Calculated properties

crystal & functional & remark & high-frequency dielectric constant & static dielectric constant κ \\
\hline
non-crystalline 46HfO$_2$–39.1SiO$_2$–14.9Al$_2$O$_3$ (mol%) & r2SCAN+rVV10 & a learned potential made the glass & 3.19 & 10.1 \\
non-crystalline 56Al$_2$O$_3$–22B$_2$O$_3$–22Y$_2$O$_3$ (mol%) & r2SCAN+rVV10 & a learned potential made the glass & 2.99 & 10.1 \\